First-principles data

- Al<sub>3</sub>C<sub>3</sub>Y in P6<sub>3</sub>/mmc: DFT (r2SCAN) K<sub>0</sub> 168 GPa
- In<sub>2</sub>O<sub>8</sub>PV in Amm2: DFT (r2SCAN) K<sub>0</sub> 90 GPa
- Sc3SbS6 in C2/m: r2SCAN+rVV10 K<sub>0</sub> 57 GPa
- Co<sub>12</sub>Cu<sub>2</sub>Fe<sub>15</sub>Ga<sub>3</sub> in P-4m2: DFT (r2SCAN) K<sub>0</sub> 183 GPa
- α-La<sub>2</sub>O<sub>9</sub>W<sub>2</sub>: DFT (r2SCAN) K<sub>0</sub> 103 GPa
- CuGd<sub>2</sub>O<sub>4</sub>Tl in P-3m1: r2SCAN+U+rVV10 K<sub>0</sub> 105 GPa
- Cu<sub>11</sub>Ga<sub>4</sub>Zn in Pm-3m: DFT (r2SCAN) K<sub>0</sub> 146 GPa
- BeN<sub>2</sub>Ti in P3m1: DFT (r2SCAN) K<sub>0</sub> 238 GPa